Calculated properties

When FeCo2MoO6 (R3) is calculated with PBE+U, the net magnetization is 0.40 μB per atom.
Measurements on Co (Fm-3m) find a saturation moment per atom of 1.7 μB (fcc, approximate value). When Co (Fm$\bar{3}$m, #225) is calculated with PBE, the net magnetization is 1.68 μB per atom.
We ran PBE+U on calcium gadolinium platinum boride (CaGdPt$_{2}$B$_{2}$) (Pmc2$_{1}$, #26) and found that its net magnetization is 0.00 μB per atom.
We ran r²SCAN on intermetallic Fe$_{5}$Co$_{2}$ (Fmmm, #69) (+2.4% biaxial strain in the (001) plane, other dimensions held) and found that its net magnetization is 2.44 μB per atom.
When CeAlSn (I41md) is calculated with vdW-DF-cx, the net magnetization is 0.34 μB per atom.
When Co2Si (I4/mmm) (on the lattice of Pt2Si) is calculated with PBE, the net magnetization is 0.50 μB per atom.
When titanium chromium sulfide (TiCrS$_{2}$) (P$\bar{3}$m1, #164) is calculated with BLYP, the net magnetization is 0.95 μB per atom.
When MnPdCoNi5 (Pmm2) is calculated with r²SCAN, the net magnetization is 1.15 μB per atom.
When CoNi3Ge2O8 (Pmc21) is calculated with r²SCAN, the net magnetization is 0.00 μB per atom.
When Pt4GeV (P-6m2) (+2.4% biaxial strain in the (0001) plane) is calculated with PBEsol, the net magnetization is 0.22 μB per atom.
When intermetallic RuFe$_{2}$Pd (P4/mmm, #123) is calculated with PBEsol (remark: not the ground state), the net magnetization is 1.83 μB per atom.
We ran revPBE on Fe6SnPb2Si3 (P3m1) and found that its net magnetization is 0.59 μB per atom.